{"formula": "Co2Th3Te4", "sg": "I-42d", "xc": "PBE", "formation enthalpy [eV/atom]": -0.88}
{"formula": "Rb2Pt3Te4", "sg": "R-3m", "xc": "r2SCAN", "formation enthalpy [eV/atom]": -0.70}
{"formula": "LaPdP", "sg": "P-6m2", "xc": "r2SCAN", "formation enthalpy [eV/atom]": -1.43}
{"formula": "NaReOCl4", "sg": "P1", "xc": "r²SCAN+rVV10", "formation enthalpy [eV/atom]": -1.35}
{"formula": "HfCo2P2", "sg": "Pnma", "xc": "r2SCAN", "formation enthalpy [eV/atom]": -0.81}
{"formula": "MgRhIrH6", "sg": "I4mm", "xc": "PBEsol", "formation enthalpy [eV/atom]": -0.12}
{"formula": "LiCoNbO4", "sg": "Imma", "xc": "r²SCAN+U", "formation enthalpy [eV/atom]": -2.34}
{"formula": "chlorine nitrate", "sg": "P21", "xc": "r²SCAN+D4", "formation enthalpy [eV/atom]": -0.11}
{"formula": "CuBr2", "sg": "I-4", "xc": "rev-vdW-DF2", "formation enthalpy [eV/atom]": -0.22, "measured": "CuBr2 (C2/m): formation enthalpy -34 kcal/mol (298 K)"}
{"formula": "TiV2Ni4Pt3", "sg": "Cm", "xc": "r2SCAN", "formation enthalpy [eV/atom]": -0.50}
{"formula": "Hg3BeTe4", "sg": "P-43m", "xc": "HSE06", "formation enthalpy [eV/atom]": -0.30}
{"formula": "Li3NiMn2F12", "sg": "I41md", "xc": "r²SCAN+U", "formation enthalpy [eV/atom]": -2.79}
{"formula": "BaCoN", "sg": "P42/mmc", "xc": "r2SCAN", "formation enthalpy [eV/atom]": -0.46}
{"formula": "GdNiIn", "sg": "P-62m", "xc": "r2SCAN", "formation enthalpy [eV/atom]": -0.51}
{"formula": "Ti6Ru5As6", "sg": "Amm2", "xc": "r²SCAN+rVV10", "formation enthalpy [eV/atom]": -0.80}
{"formula": "Li5Ni8Al5O18", "sg": "Pm", "xc": "r²SCAN+U", "formation enthalpy [eV/atom]": -2.20}